First-principles data

[r2SCAN meta-GGA] TcCl₂F₂ (space group P4̄2₁m): ΔHf = -1.66 eV/atom
[r2SCAN meta-GGA] Bi₅Cr₃Cs (space group Amm2): ΔHf = -0.04 eV/atom